{"formula": "tetragonal SrTiO3", "sg": "I4/mcm", "case": "Os on Ti's site, charge 0, spin 1, about C1 symmetry, nucleus: Os with 6 O at 1.93 to 2.00 Å, part of the defect and with the most spin", "xc": "PBEsol on HSE06 geometries", "remark": "some of the distortion may be the host's own", "Voronoi spin population of the atom [electrons]": 1.142}
{"formula": "reaction Rh(acac)(cod)* + O* → Rh(acac)* + cyclo[CH(O)CH2CH2CHCHCH2CH2CH]* on Rh(111) precovered with 5.1 O per nm²", "case": "1.57 nm² cell, acac: acetylacetonate, cod: 1,5-cyclooctadiene", "xc": "RPBE//rev-vdW-DF2", "remark": "the barrier may be far too high, as the path may not begin at the reactant's lowest pose; the path may rise further; only an estimate, as no saddle converged", "activation barrier with respect to the separately adsorbed reactants [eV]": 3.18}
{"formula": "amorphous In-Ga-Zn oxide (In:Ga:Zn = 1:1:4)", "case": "O atom (bonded to 1 In, 1 Ga and 2 Zn; 3.05 Å from the defect) at an O vacancy with one H 3.0 Å away (charge -1; as H on metal; the missing O was bonded to 1 In and 2 Zn; the metals nearest to the vacant site are In at 1.5 Å, Zn at 1.7 Å, Zn at 2.6 Å, Ga at 3.1 Å and Zn at 3.1 Å)", "xc": "r²SCAN", "remark": "not checked against measurements; a learned potential made the glass; metals trap two of the electrons, and in HSE06 such forms are almost never as stable as charge +1; without the cell's charged background, about 0.2 eV higher per unit of positive charge; with the core hole its sign may differ", "O 1s binding energy shift in the initial-state approximation, relative to the O mean in the pristine film [eV]": 0.60, "initial-state O 1s core-level binding energy shift relative to the same atom in the defect-free structure [eV]": -0.14}
{"formula": "amorphous 2:3:1 indium-gallium-zinc oxide", "case": "In atom (bonded to 5 O at 2.04 to 2.14 Å), defect-free, quenched sample 4", "xc": "LAK on r2SCAN geometries", "remark": "such values missed their lab check, which had only other elements; a learned potential made the glass", "¹¹⁵In quadrupolar coupling constant C_Q [MHz]": 177}